Calculated properties

Calculations on orthorhombic Nb<sub>14</sub>SbSn [#65] with r²SCAN yield a resistivity times mean free path along worst axis of 14.8 ×10⁻¹⁶ Ω m². Calculations on rhombohedral C<sub>6</sub>H<sub>12</sub>PON<sub>3</sub> [#160] with r2SCAN+rVV10 yield an energy above hull of 225 meV/atom, a cohesive energy of 4.32 eV/atom and a density of 1.63 g/cm³. With r²SCAN, we obtain for monoclinic Ba<sub>5</sub>ClPb<sub>3</sub> [#12] a states at Fermi level with spin-orbit coupling of 0.14 per eV per atom. With r2SCAN shifted to the HSE06 gap, we obtain for monoclinic CuHfInS<sub>3</sub> [#11] a refractive index at 589 nm (at 25° from a) of 3.11, a refractive index at 589 nm (along b) of 3.24 and a refractive index at 589 nm (at 47° from c) of 3.31. Calculations on MgNiRh4Ga2 [P4/mmm] with r²SCAN yield a width of hyperbolic range of 0.00 eV and a mean interband ε2 from 800 to 2500 nm of 34. With r²SCAN, we obtain for hexagonal Ag<sub>2</sub>Al<sub>3</sub>Ca [#191] a plasma frequency of 5.48 eV, a rms Fermi velocity of 9.36 ×10⁵ m/s, a resistivity times mean free path of 16.0 ×10⁻¹⁶ Ω m², a lowest plasma frequency of 5.43 eV, a highest plasma frequency of 5.50 eV and a resistivity times mean free path along best axis of 15.8 ×10⁻¹⁶ Ω m². With r2SCAN+U, we obtain for monoclinic copper cobaltite [#8] an energy of formation of -1.07 eV/atom. Calculations on tetragonal AsCa<sub>5</sub>Sn<sub>2</sub> [#140] with r²SCAN yield a field gradient Vzz (Sn) of 20.3 ×10²¹ V/m², a field gradient's asymmetry (Sn) of 0.41, a field gradient Vzz (As) of -0.67 ×10²¹ V/m², a field gradient's asymmetry (As) of 0.00, a quadrupole coupling size (As) of 5.04 MHz and a highest NQR line (As) of 2.52 MHz.